DFT results

compound; symmetry; system; method; result
PdxIr1−xF4 (x = 0.25); Fdd2, no. 43; random alloy; r2SCAN; "ΔH_mix -9.5 meV per atom; regular-solution interaction parameter -0.254 eV per shared site; spin magnetisation per atom 0.15 Bohr magnetons per atom; D_calc 6.42 g/cc; relative volume deviation from Vegard's law 0.3 %"
Cr1.5Nb1.5B4; Immm, no. 71; random alloy; r2SCAN; "ΔH_mix 75.7 meV per atom; regular-solution interaction parameter 0.707 eV per shared site; D_calc 6.52 g/cc; relative volume deviation from Vegard's law 2.2 %"
NixFe1−xTiO3 (x = 0.5); R-3, no. 148; random alloy; r2SCAN+U; "ΔH_mix 3.1 meV per atom; regular-solution interaction parameter 0.063 eV per shared site; spin magnetisation per atom 0.00 Bohr magnetons per atom; D_calc 4.90 g/cc; relative volume deviation from Vegard's law 0.0 %"
CuB0.5Fe0.5S2; I-42d; random alloy; r2SCAN; "ΔH_mix 25.5 meV per atom; regular-solution interaction parameter 0.408 eV per shared site; spin magnetisation per atom 0.00 Bohr magnetons per atom; D_calc 4.18 g/cc; relative volume deviation from Vegard's law 0.1 %"
GexPt1−xTe (x = 0.933); R3m, no. 160; random alloy; r2SCAN+rVV10; "ΔH_mix 26.2 meV per atom; regular-solution interaction parameter 0.843 eV per shared site; D_calc 6.57 g/cc; relative volume deviation from Vegard's law -1.4 %"
V3Si0.75Ir0.25; Pm-3n; random alloy; r2SCAN; "ΔH_mix 0.2 meV per atom; regular-solution interaction parameter 0.004 eV per shared site; spin magnetisation per atom 0.00 Bohr magnetons per atom; D_calc 7.12 g/cc; relative volume deviation from Vegard's law -0.1 %"
Ir1−xCux (x = 0.746); Fm-3m, no. 225; random alloy; r2SCAN; "ΔH_mix 69.1 meV per atom; regular-solution interaction parameter 0.365 eV per shared site; D_calc 12.95 g/cc; relative volume deviation from Vegard's law 1.9 %"
YTixAl1−xO3 (x = 0.625); Pnma, no. 62; random alloy; r2SCAN+U; "ΔH_mix 15.0 meV per atom; regular-solution interaction parameter 0.321 eV per shared site; spin magnetisation per atom 0.12 Bohr magnetons per atom; D_calc 5.28 g/cc; relative volume deviation from Vegard's law 0.5 %"